Calculated properties

B2 nickel monoaluminide (Pm-3m, #221), (110)-oriented surface, 16.2-Å-thick slab / DFT (PBE) / D(E) averaged from about 0.2 eV below to about 0.2 eV above EF: 0.486 states/eV per atom
MnGa, (110) film, about 9 Å thick ({100} on the underlying cubic axes) / revPBE / D(E) averaged from about 0.2 eV below to about 0.2 eV above EF: 0.644 states/eV per atom / spin polarisation in the vicinity of the Fermi level: -2.66 % / largest local magnetic moment (spin contribution): 2.704 μB
Zintl phase sodium thallide / DFT (PBEsol) / D(E) averaged from about 0.2 eV below to about 0.2 eV above EF: 0.412 states/eV per atom / average electron speed at the Fermi level: 6.607 10⁵ m/s
rhombohedral AlAsBiGa (R3m, #160), (11-20)-oriented surface, 6.3-Å-thick slab / PBE+D4 / D(E) averaged from about 0.2 eV below to about 0.2 eV above EF: 0.182 states/eV per atom
tetragonal ordered Ti0.5Zr0.5N (P4/mmm, #123) / optB88-vdW / D(E) averaged from about 0.2 eV below to about 0.2 eV above EF: 0.426 states/eV per atom / average electron speed at the Fermi level: 7.124 10⁵ m/s
rhombohedral C3Nb2Ta2 (R3m, #160), (11-20)-oriented surface, 7.8-Å-thick slab / r2SCAN meta-GGA / D(E) averaged from about 0.2 eV below to about 0.2 eV above EF: 0.580 states/eV per atom
orthorhombic Al4MoRu (Cmmm, #65), (100)-oriented surface, 6.8-Å-thick slab / vdW-DF-cx / D(E) averaged from about 0.2 eV below to about 0.2 eV above EF: 0.752 states/eV per atom
rhombohedral BrMoP (R3m, #160), 2D form, 4-layer / PBE+D3(BJ) / D(E) averaged from about 0.2 eV below to about 0.2 eV above EF: 0.361 states/eV per atom
tetragonal ordered Mg0.8Cd0.2Ag (P4/mmm, #123), (110)-oriented surface, 4.8-Å-thick slab / r²SCAN+rVV10 / D(E) averaged from about 0.2 eV below to about 0.2 eV above EF: 0.450 states/eV per atom
monoclinic CN2NbW2 (C2, #5), (100)-oriented surface, 9.1-Å-thick slab / DFT (PBEsol) / D(E) averaged from about 0.2 eV below to about 0.2 eV above EF: 0.382 states/eV per atom
TiNiSi2 (Pmn21), (100) surface, 3.8 Å film / r²SCAN+rVV10 / D(E) averaged from about 0.2 eV below to about 0.2 eV above EF: 0.577 states/eV per atom
PtPdGe2 (Pmc21), (010) surface, 18.5 Å film / DFT (PBEsol) / D(E) averaged from about 0.2 eV below to about 0.2 eV above EF: 0.442 states/eV per atom
Ti2Sn (P63/mmc), (11-20) surface, 9.4 Å film / DFT (PBEsol) / D(E) averaged from about 0.2 eV below to about 0.2 eV above EF: 0.953 states/eV per atom
Si3C2Sn (P3m1) / DFT (PBEsol) / D(E) averaged from about 0.2 eV below to about 0.2 eV above EF: 0.098 states/eV per atom
orthorhombic CN2Ta3 (Imm2, #44), (010)-oriented surface, 9.0-Å-thick slab / DFT (PBEsol) / D(E) averaged from about 0.2 eV below to about 0.2 eV above EF: 0.503 states/eV per atom
rhombohedral N2SiTi (R-3m, #166), (11-20)-oriented surface, 6.9-Å-thick slab / DFT-LDA / D(E) averaged from about 0.2 eV below to about 0.2 eV above EF: 0.389 states/eV per atom